Simulation summary

formula, space group, theory, shear modulus [GPa], Young's modulus [GPa]
LiCu₂VS₄, P222, r2SCAN meta-GGA, 12, 32